| compound | space group | system | theory | result |
|---|---|---|---|---|
| Li6S2HI | C2 | - | GGA-PBEsol | hole effective mass (harmonic mean over directions) 1.126 m0 |
| hexagonal MgCaGeSe3 | P-6 | - | PET-OMat-S (machine-learned potential) | elastic modulus C44 11.87 GPa; VRH Poisson's ratio 0.334; polycrystalline longitudinal sound velocity 3.945 km/s; transverse sound velocity vt of the polycrystalline aggregate 1.969 km/s; Debye temperature from elastic constants 221.2 K |
| rhombohedral Mn2P2S3Se3 | R3 | biaxially strained by -0.5% in the (0001) plane | vdW-DF-cx | calculated band-gap energy 1.1 eV |
| orthorhombic NaAs | P2_12_12_1 | under an applied pressure of 3 GPa | GGA-PBEsol | hole effective mass (harmonic mean over directions) 0.591 m0 |